Q: What does DFT-r2SCAN give for BaIn2O7Zn3 (P63mc, no. 186)?
A: The valence-band separation E_v1 − E_v2 is 0.00 eV.

Task: estimate the DFT-r2SCAN result for Al2Np (Fd-3m, no. 227).
Answer: ε_1 at 633 nm -3.3 and ε″(633 nm) 24

Q: What does DFT-r2SCAN give for AlCu3Sc4 (P4/mmm, no. 123)?
A: The abs. cross section per particle volume (small sphere in water, 400–700 nm) is 21 μm²/μm³ and the abs. cross section per particle volume (small sphere in water, 700–1350 nm) is 9.9 μm²/μm³.

Q: What does r2SCAN+rVV10 shifted to the HSE06 gap give for AgBr3ClCs2 (Amm2, no. 38)?
A: The real part of the refractive index for E ∥ a at 589 nm is 1.64, the refractive index n_b at 589 nm is 1.96 and the refractive index along the c axis at 589 nm is 1.81.

Q: What does DFT-r2SCAN give for YNb3Se6 (P63/mcm)?
A: The 4d orbital population per Y atom (occupied states) is 1.8, the 4d orbital population per Nb atom (occupied states) is 4.2, the VBM-referenced center of mass of the occupied Nb 4d partial DOS is -2.96 eV, the 4p orbital population per Se atom (occupied states) is 4.4 and the VBM-referenced center of mass of the occupied Se 4p partial DOS is -4.02 eV.

Task: estimate the r2SCAN+rVV10 result for AuCl2F2Tl (C2/c, no. 15).
Answer: in-plane electron effective mass 2.2 m0, n-type DOS effective mass 5.7 m0, 300 K effective density of conduction-band states N_C 3.4e+20 cm⁻³, spacing of the two lowest CBs 0.19 eV, hole mass 1.5 m0 and effective hole mass in the layer plane 2.1 m0

Q: What does DFT-r2SCAN give for B2IrPd3 (C2/m, no. 12)?
A: The reflectivity (450 nm) is 48 %, the reflectivity (550 nm) is 50 %, the reflectivity (633 nm) is 54 % and the reflectivity (650 nm) is 54 %.

Task: estimate the DFT-r2SCAN result for Ni3Si (Pmmn, no. 59).
Answer: average net Bader charge per Ni atom -0.14 e and average net Bader charge per Si atom 0.42 e

Task: estimate the DFT-r2SCAN result for Sr2CuSbS5 (Cmc21).
Answer: Bader volume averaged over Sr sites 18.7 Å³, Bader volume averaged over Cu sites 15.0 Å³, Bader volume averaged over Sb sites 16.9 Å³ and Bader volume averaged over S sites 27.7 Å³

Q: What does DFT-r2SCAN give for O2Sn3Sr7 (Cmmm, no. 65)?
A: The mass density is 4.88 g/cc.

Q: What does r2SCAN shifted to the HSE06 gap give for BiK4O8Y3 (R-3m, no. 166)?
A: The refractive index at 589 nm (E ⊥ c) is 2.01 and the refractive index along the c axis at 589 nm is 1.91.

Task: estimate the DFT-r2SCAN result for AuBaF6 (P-1, no. 2).
Answer: E_hull 22 meV/atom, cohesive energy 3.66 eV atom⁻¹, mass density 6.34 g/cc and formation energy per atom including spin-orbit coupling -2.338 eV atom⁻¹